Simulation summary

Cs₂IBr₃ (space group Cm, No. 8) / DFT-PBEsol / formation energy: -1.40 eV per atom
Mg2C3 (space group Pnnm), Y substituting for Mg, 1 in 16 / DFT-PBEsol / computed widest gap near the Fermi level: 1.331 eV / computed gap between filled and empty levels: 0.000 eV
Zr4GaPN2 (space group P-6m2) / DFT-PBEsol / lowest optical phonon at the zone centre (negative if imaginary): 95.76 cm⁻¹
ZrS₂Br₂, Sb_S center (site 1 of 2) in a sheet, doped with 8.33% antimony / BEEF-vdW (remark: doubtful) / ionization energy: 5.76 eV
Sr₆TiO₈ (space group Fm3̄m, No. 225) / DFT-PBEsol (remark: doubtful: two programs disagree under PBEsol) / electron effective mass: 1.07 electron masses
RuCu₄Al₅ (space group Cm, No. 8), Cu_Al⁰ center (next to 5 Cu and 1 Ru), 30 atoms per supercell, pure elements as reference / hybrid DFT (HSE06) (remark: doubtful: it includes the strain energy of another functional's geometry) / formation energy: 0.85 eV
PdCl₂, Va_Pd⁰ center in a sheet, 36 atoms per supercell / HISS (remark: doubtful) / ionization energy: 8.39 eV
Pd₃Cd (space group Pm3̄m, No. 221) / DFT (r2SCAN) / volume: 16.0 Å³ per atom
(111) HoTl₃ surface (space group Pm3̄m, No. 221), 10.8 Å thick film / DFT-PBEsol / density of states within about 0.2 eV of the Fermi level: 2.140 states/eV per atom / largest spin moment on one atom: 3.461 μB
SrMnSi, slab model of the (100) surface, approximately 10 Å thick, indexed in the unit cell of the ordered structure / DFT (r2SCAN) / work function: 3.09 eV
MgNi2Sb (space group Fm-3m), (110) surface, 10.8 Å film / DFT-PBEsol / density of states within about 0.2 eV of the Fermi level: 0.535 states/eV per atom
(101) PtAl₄Ge surface (space group P4/mmm, No. 123), 10.3 Å thick film / hybrid DFT (HSE06) / density of states within about 0.2 eV of the Fermi level: 0.132 states/eV per atom
Zr₂IrCo₃ (space group R3̄m, No. 166), Va_Co⁰ center, 24 atoms per supercell / EV93 / density of states within about 0.4 eV of the Fermi level: 1.241 states/eV per atom
(101̄0) FePt₅ surface (space group P6̄2m, No. 189), 16.5 Å thick film / DFT-PBEsol / magnetic moment: 0.77 μB per atom
K₂NaInP₂ (space group C2/c, No. 15), Pᵢ⁰ center, 24 atoms per supercell / DFT (LDA) (remark: doubtful) / net spin moment of the cell: 0.000 μB / largest spin moment on one atom: 0.000 μB
Ga2Ge2O7 (space group P21/c), (010) surface, 14.6 Å film / DFT-PBEsol / surface energy: 0.98 J/m²
SrLa2SnO6 (space group P21/c) / hybrid DFT (HSE06) / lattice constant a: 9.312 Å / lattice constant b: 5.624 Å / lattice constant c: 5.993 Å / density: 6.140 g/cm³ / mean distance to the nearest neighbour: 2.172 Å / β of the conventional cell: 91.36 °
LaPd8Cu4 (space group C2/m) / DFT (r2SCAN) / density of states within about 0.4 eV of the Fermi level: 0.669 states/eV per atom
(010) LaYNiCu surface (space group Amm2, No. 38), 7.5 Å thick film / DFT (LDA) / density of states within about 0.2 eV of the Fermi level: 0.762 states/eV per atom
Cs₃AgAuI (space group C2/c, No. 15) / hybrid DFT (HSE06) (remark: doubtful) / electron effective mass: 0.73 electron masses
MnGa2S3Te (space group P1), neutral S vacancy (site 2 of 3), 35-atom cell / DFT (r2SCAN) / net spin moment of the cell: 25 μB / largest spin moment on one atom: 4.395 μB
Ba₃SrAs (space group R3̄m, No. 166) / DFT (r2SCAN) / density of states within about 0.4 eV of the Fermi level: 1.025 states/eV per atom
Cs₂PdTe₂ (space group Pbam, No. 55), Va_Te⁰ center, 30 atoms per supercell / DFT (r2SCAN) / mean outward shift of the defect site's first shell of neighbours: 0.075 Å / largest shift of a host atom: 0.130 Å
Ni₄In₂Sn₅Bi (space group P4̄2m, No. 111) / hybrid DFT (HSE06) / computed band gap: 0.00 eV